[ωB97X-D3(BJ)] gaseous SiCl3(OPh)⁺, doublet, cation of: trichloro(phenoxy)silane: Hirshfeld spin population on the phenoxo ligand = 0.98
[ωB97X-D3(BJ)] gaseous AlCl2(OPh)⁺, doublet, cation of: dichloro(phenoxo)aluminium: Hirshfeld spin population on the phenoxo ligand = 0.98